Calculated properties

revPBE gives K3GdF6 (P21/c) a NAC-corrected ω$_{max}$ at Γ of 421 1/cm. r2SCAN0 gives tetragonal LiYF$_{4}$ a NAC-corrected ω$_{max}$ at Γ of 597 1/cm. r2SCAN+rVV10 gives LiV3O8 (P21/m) a NAC-corrected ω$_{max}$ at Γ of 1067 1/cm. r2SCAN+D3 gives normal spinel ZnFe$_{2}$O$_{4}$ (remark: with HSE06's ε∞) a NAC-corrected ω$_{max}$ at Γ of 661 1/cm. r2SCAN+rVV10 predicts that spinel Ag$_{2}$MoO$_{4}$ has a NAC-corrected ω$_{max}$ at Γ of 867 1/cm. r2SCAN+U gives cubic NiO (remark: with HSE06's ε∞) a NAC-corrected ω$_{max}$ at Γ of 593 1/cm and a zone-centre longitudinal optic mode frequency of 593 1/cm. Measurements on it find a zone-centre LO phonon of 577 cm⁻¹ (298 K, neutron scattering). r2SCAN+D4 predicts that B1 SrSe has a NAC-corrected ω$_{max}$ at Γ of 204 1/cm and a zone-centre longitudinal optic mode frequency of 204 1/cm. Experiment gives it a zone-centre LO phonon of 201 cm⁻¹. r2SCAN+rVV10 predicts that gamma-CuI (F$\bar{4}$3m, No. 216) has a NAC-corrected ω$_{max}$ at Γ of 150 1/cm and a zone-centre longitudinal optic mode frequency of 150 1/cm. Experiment gives CuI (F-43m) a zone-centre LO phonon of 147 cm⁻¹ (zinc blende, 190 K, Raman). HSEsol predicts that parascandolaite (KMgF$_{3}$) has a NAC-corrected ω$_{max}$ at Γ of 572 1/cm. DFT-HSE06 gives GaP a NAC-corrected ω$_{max}$ at Γ of 402 1/cm and a zone-centre longitudinal optic mode frequency of 402 1/cm. As measured, it has a zone-centre LO phonon of 401 cm⁻¹ (zincblende, infrared lattice spectra). revPBE predicts that corundum-type Mg$_{4}$Ta$_{2}$O$_{9}$ (P$\bar{3}$c1, No. 165) has a NAC-corrected ω$_{max}$ at Γ of 776 1/cm. HSEsol predicts that c-ZrO$_{2}$ has a NAC-corrected ω$_{max}$ at Γ of 693 1/cm and a zone-centre longitudinal optic mode frequency of 693 1/cm. When it is measured, the zone-centre LO phonon is 680 cm⁻¹ (fluorite).